Computed values

1. the reaction AlH3I* + Cu* → AlH2I* + CuH* on Al/Cu-terminated η2-CuAl(001) (axes b < c < a): rev-vdW-DF2 (remark: the saddle is only one stage's, and another may be higher; DFT didn't follow the whole path) TS Al···H distance (bond cleavage) 3.05 angstrom, forming H-Cu bond distance at the TS 1.63 angstrom, ν_imag of the transition state (magnitude, slab frozen) 365 cm-1, q_ads(TS), net Bader charge -1.31 e, ZPE difference between transition state and initial state -0.09 eV
2. reaction AlH3(N(CH3)3)* → AlH2(N(CH3)3)* + H* on Al/Rh-terminated RhAl(110) precovered with 3.0 CH2CHCH2 per nm², 1.01 nm² cell: rev-vdW-DF2 TS Al···H distance (bond cleavage) 2.68 angstrom, ν_imag of the transition state (magnitude, slab frozen) 392 cm-1, q_ads(TS), net Bader charge 0.50 e, ZPE difference between transition state and initial state -0.05 eV
3. the reaction AlHI2* → AlI2* + H* on Al/Cu-terminated θ-CuAl2(101): rev-vdW-DF2 TS Al···H distance (bond cleavage) 2.57 angstrom, ν_imag of the transition state (magnitude, slab frozen) 216 cm-1, q_ads(TS), net Bader charge -0.30 e, ZPE difference between transition state and initial state -0.03 eV
4. reaction AlH3(N(CH3)3)* → AlH2(N(CH3)3)* + H* on Al/Co-terminated CoAl(110) precovered with 14.3 Al per nm², 0.91 nm² cell: rev-vdW-DF2 (remark: the barrier may be too high, as the path starts above the reactants' lowest state) TS Al···H distance (bond cleavage) 2.09 angstrom, ν_imag of the transition state (magnitude, slab frozen) 198 cm-1, ZPE difference between transition state and initial state -0.06 eV